First-principles data

Rb2Ni3S4 in #194 by r²SCAN → volume 23.3 Å³ per atom
Ca11Pd4In9 in #65 by r²SCAN → volume 25.8 Å³ per atom
BaMg2Ga4Al in R-3m by r²SCAN → nearest neighbours (Ga–Al) 2.62 Å, nearest neighbours (Mg–Ga) 2.80 Å, nearest neighbours (Ba–Ga) 3.45 Å
La4Mg3Co in P4/mmm by r²SCAN → volume 29.4 Å³ per atom
CaFeZn2H8 in #147 by r²SCAN → energy above hull 42 meV/atom, cohesive energy 2.55 eV/atom, density 3.92 g/cm³
Ni7AlSb2P2 in I4/mmm by r²SCAN → quadrupole coupling size (Sb) 66.1 MHz, highest NQR line (Sb) 19.8 MHz, field gradient Vzz (P) -2.55 ×10²¹ V/m², field gradient's asymmetry (P) 0.00
copper dithiocyanate in #2 by r²SCAN+rVV10 → formation energy 0.24 eV per atom
Ca2FePt4Ge3 in #115 by r²SCAN → hydrostatic bulk modulus 101 GPa